{"formula": "WSTe", "sg": "Pm", "xc": "rev-vdW-DF2", "formation energy from the elements [eV per atom]": -0.46}
{"formula": "Cs2Al2Br3F3", "sg": "R3m", "xc": "WC", "remark": "doubtful: it includes the strain energy of another functional's geometry", "formation energy from the elements [eV per atom]": -2.17}